First-principles data

LaPtGe2Al [I4mm] by SevenNet-l3i5 (machine-learned potential) → VRH shear modulus G 23.30 GPa, VRH-averaged elastic modulus E 64.66 GPa, C11 130.3 GPa, C12 72.37 GPa, C13 79.11 GPa, C33 141.0 GPa